Calculated properties

## an O vacancy near the interface of amorphous HfO2 on amorphous InGa3Zn2O8, 0.7 Å into the amorphous InGa3Zn2O8 from interface 2
r²SCAN results
remark: one site in one model; shallow levels aren't counted; a lower structure may be missing
stable defect charge from VBM to CBM of amorphous InGa$_{3}$Zn$_{2}$O$_{8}$: 2 e